bare α-Al2O3(0001), F atom (bonded to C; one of 7 alike) of intact adsorbed octafluorocyclobutane, coverage 0.73 per nm² by r2SCAN ΔSCF on r2SCAN+rVV10 geometries (remark: not checked against measurements; less sure, as electrons probably drifted into a level that the hole pulls down) -> F 1s core-level shift with respect to C-bound F in gaseous C4F8 -0.05 eV, final-state contribution to the F 1s core-level shift relative to F bonded to C in gas-phase C4F8 -0.69 eV
OH-terminated amorphous SiO2 (4.1 OH nm⁻²), F atom (in C2F3O2; bonded to C; one of 3 alike) of the adsorbed product of the step OH* + CF3COOH → O2CCF3* + H2O, coverage 0.69 per nm² by r2SCAN ΔSCF on r2SCAN+rVV10 geometries (remark: not checked against measurements; one small patch, and a learned potential made the glass; the surface is metastable, as it has a lower form; the product may have lower forms) -> F 1s core-level shift with respect to C-bound F in gaseous CF3COOH -0.55 eV, F 1s XPS shift due to initial-state effects, relative to C-bound F in CF3COOH vapor 0.07 eV, final-state contribution to the F 1s core-level shift relative to F bonded to C in gas-phase CF3COOH -0.62 eV
monoclinic hafnium oxide (P21/c, monoclinic), S-for-O substitution next to a F interstitial defect, charge +1, on the O site with 3 Hf at 2.04 to 2.14 Å, atom: F with 3 Hf at 2.16 to 2.44 Å, 5 O at 2.36 to 2.75 Å and 1 S at 2.58 Å, part of the defect by r2SCAN ΔSCF (remark: such values missed their lab check, which had only other elements) -> F 1s core-level binding energy shift relative to substitutional F on the O site in charge state +1 -1.34 eV, initial-state contribution to the F 1s core-level shift relative to substitutional F on the O site in charge state +1 -1.05 eV, final-state contribution to the F 1s core-level shift relative to F on the O site in charge state +1 -0.29 eV
bare Si(100) in the p(2×2) buckled-dimer reconstruction, F atom (bonded to Si of the surface) of reacted HF (split into F (on Si) and H (on Si)), coverage 0.85 per nm² by r2SCAN ΔSCF on r2SCAN+rVV10 geometries (remark: not checked against measurements; other products may be lower) -> F 1s core-level shift with respect to H-bound F in gaseous HF -3.67 eV, F 1s XPS shift due to initial-state effects, relative to H-bound F in HF vapor 0.29 eV, final-state contribution to the F 1s core-level shift relative to F bonded to H in gas-phase HF -3.96 eV